Co3RhAl4 in Im-3m, cell parameters taken from Ru3RhAl4; RPBE; DOS within ~0.2 eV of EF 0.489 states/eV per atom; spin polarisation near the Fermi level 23.20 %; largest single-site spin moment (m_max) 0.111 μB
NiIn2 in I4/mmm; PBEsol; DOS within ~0.2 eV of EF 0.580 states/eV per atom